Calculations on a (110)-oriented surface of zinc-blende Si0.5Ge0.5 (11.9 Å thick hydrogen-passivated film) with PBE yield a z_max − z_min of the non-H nuclei in the slab of 9.850 angstrom and a minimum pair distance r_min (H atoms omitted) of 2.410 angstrom.